* Lu$_{4}$ReTe$_{2}$ (P4/mmm, no. 123): r2SCAN+rVV10 net magnetization 0.00 μ_B/atom
* BaFe$_{2}$Al$_{6}$Si$_{3}$ (P6/mmm, no. 191): r2SCAN net magnetization 0.00 μ_B/atom
* Sc$_{5}$Pt$_{2}$Bi (I4/mcm, no. 140): r2SCAN net magnetization 0.00 μ_B/atom
* MgZrS$_{2}$ (P4/mmm, no. 123): r2SCAN net magnetization 0.00 μ_B/atom
* beta-MoB$_{2}$: PBEsol net magnetization 0.00 μ_B/atom
* PrPd2Bi (Fm-3m): r2SCAN (remark: 4f moments left out) net magnetization 0.00 μ_B/atom
* ScO(OH) (Cmc2$_{1}$, no. 36): r2SCAN+D4 net magnetization 0.00 μ_B/atom
* LaAu$_{5}$ (F$\bar{4}$3m, no. 216): r2SCAN net magnetization 0.00 μ_B/atom
* PbTiOF4 (C2): r2SCAN+rVV10 net magnetization 0.00 μ_B/atom
* Sc3As2S (I4/mmm): r2SCAN net magnetization 0.00 μ_B/atom
* Pb2ZnF6 (I4/mmm): r2SCAN net magnetization 0.00 μ_B/atom
* Zn$_{2}$ScNbO$_{6}$ (R3, no. 146): r2SCAN net magnetization 0.00 μ_B/atom